Simulation summary

Crystal, Case, Method, Remark, "Infrared intensity (per cell, summed over both in-plane directions) [km/mol]"
α-cristobalite SiO2(101) with 4.9 single silanols per nm², "band of the O-H stretch of OH bonded to Si (one mode per cell) at the reacting site after the step O-H* + SiMe3(OMe) → O-SiMe2(OMe)* + CH4, 1.6 nm² cell", PBEsol, "not checked against measurements; the product may have lower forms; rough, from few k-points", 400